| Compound | Symmetry | Functional | Lowest Γ-point phonon frequency excluding acoustic modes (imaginary reported as negative) [1/cm] |
|---|---|---|---|
| Sn2Ag2Co | P-6m2 | PET-OMat-S (machine-learned potential) | 75.50 |
| Sn2GeSe6 | P-31m | PET-OMAD-S+D3(BJ) (machine-learned potential) | 54.83 |
| MgSiAs2 | P3m1 | DFT (PBEsol) | 42.15 |
| CuCo4 | Immm | MEAM (force field) | 121.5 |
| Ni2Pd3PtSi3 | Amm2 | MACE-MPA-0 (machine-learned potential) | 76.11 |
| Al5Zn2 | C2/m | SevenNet-0 (machine-learned potential) | 63.06 |
| W2TaCN2 | Amm2 | MACE-MPA-0 (machine-learned potential) | 107.5 |
| AlIn4P4As | R3m | DFT (PBEsol) | 35.38 |